Calculated properties

When the gas-phase dissociation Sn(allyl)Cl3 → SnCl3 + allyl is calculated with PBE0-D3(BJ)//ωB97X-D3(BJ) (remark: not checked against measurements), the bond dissociation energy (BDE) at 0 K is 2.11 eV.
When an In atom (bonded to 6 O; 3.00 Å from the defect) at an O vacancy holding one H (charge -1; as H on metal; the missing O was bonded to 3 In; nearest metals In at 1.5 Å, In at 2.1 Å, In at 2.4 Å, Zn at 2.4 Å and In at 3.6 Å) in amorphous In-Zn oxide (In:Zn = 2:1) is calculated with r2SCAN (remark: such values missed their lab check, which had only other elements; a learned potential made the glass; it may ionize in a larger cell; metals trap two of the electrons, and in HSE06 such forms are almost never as stable as charge +1; includes a lasting rearrangement of the glass), the C_Q(¹¹⁵In) is -206 MHz and the η (EFG) is 0.71.
When gaseous CoCl2(AsH3)⁺ (quintet, cation of: (arsine)dichlorocobalt) is calculated with r2SCAN-D4//ωB97X-D3(BJ) (remark: the triplet is spin-contaminated, so the true gap may differ much; a ground state's spin is unsure), the Eel(S = 1) − Eel(S = 2) is 0.16 eV.
We ran RPBE//rev-vdW-DF2 on SiBrCl(a) → SiCl(a) + Br(a) on the Si-terminated (110) face of Mo3Si and found that its ETS − EIS, with the adsorbed reactant as initial state is 0.31 eV.
When an O atom (bonded to 3 In and 1 Ga at 1.90 to 2.28 Å) in amorphous InGaZnO4 (a-InGaZnO4) (defect-free, quenched sample 2) is calculated with r2SCAN (remark: such values missed their lab check; a learned potential made the glass), the oxygen-17 quadrupolar coupling C_Q is 3.12 MHz and the η (EFG) is 0.77.
We ran r2SCAN molecular dynamics on the recoil ejection of S from the surface of monolayer WS2 (kick 25° from the outward normal at a random open azimuth to the S atom, which has 3 S-W bonds to the surface and is outermost, 1.39 nm² cell at 0 K, one trajectory after a recoil of 6.614 eV) and found that its ΔPE at 10.34 fs is 1.82 eV, its ΔPE at 21.75 fs is 4.04 eV, its ΔPE at 43.32 fs is 5.78 eV, its ΔPE at 77.3 fs is 6.10 eV, its ΔPE at 124.01 fs is 6.20 eV and its ΔPE at 174.97 fs is 6.13 eV.
We ran PBEsol ΔSCF on r2SCAN+rVV10 geometries on a surface Cu atom (bonded to 9 Cu, and to Cl of the adsorbate; level with the adsorbate-free surface's top heavy atom; one of 4 alike) beside reacted SiMeCl3 (split into CH3Cl2Si (on Cu) and Cl (on Cu)) on uncovered (111) face of copper (coverage 1.14 per nm²) (remark: its lab check passed, but had no case like this; other products may be lower) and found that its EB(Cu 2p3/2) (EF = 0, calibrated to one experimental line) is 932.60 eV and its Cu 2p3/2 CLS relative to the substrate component is -0.21 eV.
When gaseous SnClI⁺ (doublet, cation of: chloroiodotin) is calculated with ωB97X-D3(BJ), the Sn–Cl separation is 2.365 Å, the Sn–I separation is 2.792 Å and the angle between the Sn–Cl and Sn–I bonds is 70 degrees.
When the Ru/o-Hf0.5Zr0.5O2/Ru stack in short circuit ((111)-oriented Pca2_1 film, (0001)-oriented metal) (6 cation planes thick, ordered alloy, hcp Ru strained to fit the film, abrupt single-domain model, polarization counted from cubic fluorite, with 1/2 O removed and 1/2 N added for each outermost cation at its top interface, polarized toward the top interface) is calculated with HSE06 band edges on the r2SCAN+rVV10 line-up (remark: this method missed its lab check), the electron barrier height for polarization directed away from the interface is 2.20 eV, the n-type Schottky barrier with polarisation pointing towards the interface is 2.04 eV, the hole SBH at the interface on the tail side of the polarization vector is 3.54 eV and the hole Schottky barrier height with polarization pointing toward the interface is 3.70 eV.
When an adlayer of atomic O on W(110) (1.14 nm² cell) is calculated with rev-vdW-DF2 (remark: the surface itself rearranges; lies above a mixture of thinner and denser layers in rev-vdW-DF2; may be far too high, as forms that rebuild the surface were set aside), the ΔEf per adsorbate at 15.8 nm^-2 vs. O2(g), mean is -3.72 eV.
We ran optB88-vdW//rev-vdW-DF2 on the elementary step CCHCHCC* + * → CHCHC* + C2* on Ru(10-15) (remark: not checked against measurements) and found that its reaction energy with each species adsorbed separately is -0.21 eV.
We ran rev-vdW-DF2 on a 5-layer stack of BN in Ab Ba Ac Ba Ab stacking (sites lettered from the bottom, anions in capitals) (remark: not checked against measurements) and found that its interlayer spacing between layers 1 and 2 from the bottom (nearest atomic planes) is 3.285 Å, its interlayer spacing between layers 2 and 3 from the bottom (nearest atomic planes) is 3.258 Å, its interlayer spacing between layers 3 and 4 from the bottom (nearest atomic planes) is 3.258 Å and its interlayer spacing between layers 4 and 5 from the bottom (nearest atomic planes) is 3.285 Å.